DFT results

PtSrB [P2₁3] / r²SCAN / calculated bandgap energy 0.00 eV
AgTl₂BS₃ [R3] / r2SCAN+rVV10 / mean atomic volume 26.3 Å³ per atom
ZnMgSi₂P₄ [C2] / r²SCAN / mean atomic volume 19.9 Å³ per atom
ThLiSi [I4/mmm], NSP calculation / r²SCAN / mean atomic volume 22.8 Å³ per atom
LuBaF₅ [P4/mmm] / r²SCAN / mean atomic volume 13.7 Å³ per atom
Mn₂NaRbP₂ [P4mm] / r²SCAN / mean atomic volume 23.1 Å³ per atom
HfAuCsSe₂S [Cmcm] / r2SCAN+rVV10 / mean atomic volume 26.1 Å³ per atom
Li₄Rb₂Te₃ [I4/mmm] / r²SCAN / magnetic moment per atom 0.00 μ_B/atom